1. Sr5Ta4O15 (No. 165): r2SCAN avg. on-site spring constant k of Sr 111 N/m, avg. on-site spring constant k of Ta 563 N/m, avg. on-site spring constant k of O 211 N/m
2. Zn2SiO4 (No. 121), absolute temperature 300 K: r2SCAN median phonon MFP for thermal transport 120 nm, median speed of heat-carrying phonons 3.2 km/s, median phonon scattering time for heat-carrying modes 34 ps
3. Bi3TiNbO9 (No. 4): r2SCAN avg. on-site spring constant k of Bi 178 N/m, avg. on-site spring constant k of Ti 354 N/m, avg. on-site spring constant k of Nb 481 N/m, avg. on-site spring constant k of O 174 N/m
4. InAlO3 (Pnma), at 600 K: r2SCAN phononic part of the thermal conductivity for heat flow along the crystallographic a axis 3.6 W/m·K, b-axis lattice thermal conductivity 3.5 W/m·K, c-axis lattice thermal conductivity 3.7 W/m·K